First-principles data

orthorhombic Y3Ge5, r2SCAN-optimized geometry with lattice parameters a < c < b
functional: HSE06 + Boltzmann transport with a constant mean free path
remark: the same calculation in r2SCAN missed its lab check; so anisotropic that a polycrystal's value can lie far from the mean
apparent carrier concentration from the magnitude of the mean Hall coefficient at 295 K: 0.936 ×10²² cm⁻³
Hall mobility μ_H at 295 K per nanometer of mean free path: 2.18 cm² V⁻¹ s⁻¹

CsCl-type ScRh, cell and coordinates from the r²SCAN meta-GGA
functional: PBEsol + Boltzmann transport with a constant mean free path
remark: the same calculation in r2SCAN missed its lab check
apparent carrier concentration from the magnitude of the mean Hall coefficient at 295 K: 4.91 ×10²² cm⁻³
Hall mobility μ_H at 295 K per nanometer of mean free path: 0.777 cm² V⁻¹ s⁻¹

In5Bi3 [I4/mcm], r2SCAN structure
functional: HSE06 + Boltzmann transport with a constant mean free path
remark: the same calculation in r2SCAN missed its lab check; without dispersion, so weakly bound layers or chains may lie too far apart; may not be converged
apparent carrier concentration from the magnitude of the mean Hall coefficient at 295 K: 2.05 ×10²² cm⁻³
Hall mobility μ_H at 295 K per nanometer of mean free path: 1.60 cm² V⁻¹ s⁻¹

La6Pd13Zn4 [#229], cell and coordinates from the r²SCAN meta-GGA
functional: r2SCAN + spin-orbit coupling + Boltzmann transport with a constant mean free path
remark: the same calculation in r2SCAN missed its lab check
apparent carrier concentration from the magnitude of the mean Hall coefficient at 295 K: 1.98 ×10²² cm⁻³
Hall mobility μ_H at 295 K per nanometer of mean free path: 1.12 cm² V⁻¹ s⁻¹

Sc2Ir [#227], cell and coordinates from the r²SCAN meta-GGA
functional: PBEsol + Boltzmann transport with a constant mean free path
remark: the same calculation in r2SCAN missed its lab check
apparent carrier concentration from the magnitude of the mean Hall coefficient at 295 K: 0.781 ×10²² cm⁻³
Hall mobility μ_H at 295 K per nanometer of mean free path: 2.67 cm² V⁻¹ s⁻¹

ZrNi4Zn [#216], cell and coordinates from the r²SCAN meta-GGA
functional: r2SCAN + spin-orbit coupling + Boltzmann transport with a constant mean free path
remark: the same calculation in r2SCAN missed its lab check
apparent carrier concentration from the magnitude of the mean Hall coefficient at 295 K: 2.16 ×10²² cm⁻³
Hall mobility μ_H at 295 K per nanometer of mean free path: 1.71 cm² V⁻¹ s⁻¹

Ba3Hg10In [Immm], r2SCAN structure, axes a < b < c
functional: HSE06 + Boltzmann transport with a constant mean free path
remark: the same calculation in r2SCAN missed its lab check
apparent carrier concentration from the magnitude of the mean Hall coefficient at 295 K: 10.8 ×10²² cm⁻³
Hall mobility μ_H at 295 K per nanometer of mean free path: 0.213 cm² V⁻¹ s⁻¹

HfNiGa [P-62m], r2SCAN structure
functional: r2SCAN + spin-orbit coupling + Boltzmann transport with a constant mean free path
remark: the same calculation in r2SCAN missed its lab check; may not be converged; so anisotropic that a polycrystal's value can lie far from the mean; numerically unsure, as it hardly conducts in one direction
apparent carrier concentration from the magnitude of the mean Hall coefficient at 295 K: 0.111 ×10²² cm⁻³